DFT results

| Formula | Space group | Case | Functional | Magnetic moment per atom [μ_B/atom] | measured |
|---|---|---|---|---|---|
| Pt2Co3Ni3 | P4mm | - | PBEsol | 1.0 | - |
| V3Al | Pm-3n | - | PBE | 0.3 | - |
| orthorhombic SrFePt | Imma | - | PBE | 0.9 | - |
| NiMn | P4/mmm | -1.5% uniaxial strain along [001] | PBEsol | 0.0 | - |
| alpha-Sr2VO4 | I4/mmm | -1.5% equibiaxial strain in (110) | optB86b-vdW | 0.1 | - |
| orthorhombic MnFePd3Pt3 | Amm2 | - | r2SCAN | 1.2 | - |
| BeNiO2 | P3m1 | - | PBE | 0.5 | - |
| monoclinic VGaO2F2 | C2/c | - | r2SCAN | 0.3 | - |
| orthorhombic ordered MnP0.5As0.5 | Pmc2_1 | +1.5% equibiaxial strain in (001) | PBE | 0.8 | - |
| tetragonal ordered FeSe0.5Te0.5 | P4mm | -3.6% equibiaxial strain in (001) | LDA | 0.9 | - |
| rhombohedral copper chromium diselenide | R-3m | - | r2SCAN | 0.8 | - |
| tetragonal GdMn2Ge2 | I4/mmm | - | r2SCAN | 2.8 | saturation moment per atom 0.72 μB (ThCr2Si2 type, 4.2 K, at 120 kOe) |
| RbNaNiF4 | I4mm | - | PBEsol | 0.3 | - |
| Mg2Cu3O5 | Imm2 | - | r2SCAN+rVV10 | 0.3 | - |
| Nb2MnB2 | P4/mbm | spins ferromagnetic | PBE | 0.1 | - |
| Heusler FeCo2In | - | +1.5% equibiaxial strain in (001) | PBEsol | 1.3 | - |